Simulation summary

Formula	Case	Theory	Remark	Adsorbate–surface F–In bond length [Å]	Vertical offset Δz from the highest non-H atom of the pre-adsorption surface [Å]
pristine InP(110)	F atom (bonded to In of the surface) of reacted F2 (split into F (on P) and F (on In)), areal coverage of 0.68 per square nanometer	r2SCAN+rVV10	other products may be lower	1.98	1.2